According to r2SCAN meta-GGA, Zr substituting for Hf in Ti3HfCN3 (Pm-3m) (1 in 4) has a lattice parameter a of 4.348 Å, an average distance from the dopant site to its 6 nearest neighbors of 2.192 Å and a volume change per atom of 0.328 %.

At the r2SCAN meta-GGA level, the In<sub>Sn</sub> defect (site 3 of 5) in Sn<sub>5</sub>Ge<sub>9</sub> (Imm2, orthorhombic) (1 of 10 replaced) shows a lattice parameter a of 4.219 Å, a lattice constant b of 4.237 Å, a c-axis length of 42.39 Å, an average distance from the dopant site to its 4 nearest neighbors of 2.621 Å and a volume change per atom of -0.112 %.

According to r2SCAN meta-GGA, Pt<sub>3</sub>Sc<sub>3</sub>Mg<sub>2</sub> (P6<sub>3</sub>/mcm, hexagonal) has a lattice parameter a of 7.997 Å and a c-axis length of 5.473 Å.

According to r2SCAN meta-GGA, V<sub>3</sub>Ti<sub>5</sub>C<sub>4</sub> (Cm, monoclinic) has a lattice parameter a of 10.04 Å, a lattice constant b of 3.040 Å and a c-axis length of 10.24 Å.